SevenNet-l3i5 (machine-learned potential) run on LaPtGe2 in Cmcm, No. 63 finished: V/N = 22 Å^3/atom
TM run on CdSc2O4 in P-42m, No. 111 finished: V/N = 17 Å^3/atom
PET-OMat-S (machine-learned potential) run on Ca4As2HBr in R3m, R3m order with 30% unlike pairs finished: V/N = 26 Å^3/atom
r²SCAN run on LiCa2RuO6 in I4/m, No. 87 finished: V/N = 11 Å^3/atom